Calculated properties

1. trigonal Al₂P in P-3m1: WC density of states within about 0.2 eV of the Fermi level 0.390 states/eV per atom